Computed values

PBE gives the (100) surface of ScZr3Si4 (space group Imm2) (5.7 Å film) an electronic DOS in a window of about ±0.2 eV centered on the Fermi energy of 0.753 states/eV per atom.

r²SCAN gives an isolated sheet of 2H-niobium disulphide (layer count 1) an electronic DOS in a window of about ±0.2 eV centered on the Fermi energy of 0.853 states/eV per atom.

LDA predicts that the (100) surface of In3P2As (space group I4/mmm) (7.8 Å film) (remark: doubtful) has an electronic DOS in a window of about ±0.2 eV centered on the Fermi energy of 0.398 states/eV per atom.

LDA (VWN)+SOC predicts that PtTe (space group R-3m) has an electronic DOS in a window of about ±0.2 eV centered on the Fermi energy of 0.488 states/eV per atom and an average Fermi velocity of 7.667 10⁵ m/s.

r²SCAN predicts that CaC2-type yttrium dicarbide has an electronic DOS in a window of about ±0.2 eV centered on the Fermi energy of 0.246 states/eV per atom and an average Fermi velocity of 9.544 10⁵ m/s.

PBEsol gives NiCo2Fe (space group I-4m2) an electronic DOS in a window of about ±0.2 eV centered on the Fermi energy of 0.848 states/eV per atom, an average Fermi velocity of 3.072 10⁵ m/s, a spin polarisation of the electronic states near the Fermi level of -54.00 % and a largest on-site spin moment of 2.553 μ_B.

PBEsol gives the (001) surface of HfTiSi (space group Cmcm) (8.6 Å film) an electronic DOS in a window of about ±0.2 eV centered on the Fermi energy of 1.290 states/eV per atom.

LDA predicts that the (100) surface of Co3Pd (space group Imm2) (6.4 Å film) has an electronic DOS in a window of about ±0.2 eV centered on the Fermi energy of 1.388 states/eV per atom, a spin polarisation of the electronic states near the Fermi level of -74.87 % and a largest on-site spin moment of 1.978 μ_B.

PBEsol gives the (1 0 0) PdTiSi2 surface (space group Pmn21) (3.9-Å-thick slab) an electronic DOS in a window of about ±0.2 eV centered on the Fermi energy of 0.610 states/eV per atom.

r²SCAN gives Sn5C4Ge (space group R3m) an electronic DOS in a window of about ±0.2 eV centered on the Fermi energy of 0.115 states/eV per atom.

PBE predicts that a (100) film of Fe3C (about 8 Å thick, with Ru for the outermost Fe) has an electronic DOS in a window of about ±0.2 eV centered on the Fermi energy of 0.918 states/eV per atom, a spin polarisation of the electronic states near the Fermi level of -13.77 % and a largest on-site spin moment of 2.609 μ_B.

AM05 predicts that the (11-20) Nb4CNS2 surface (space group P-3m1) (8.3-Å-thick slab) has an electronic DOS in a window of about ±0.2 eV centered on the Fermi energy of 0.554 states/eV per atom.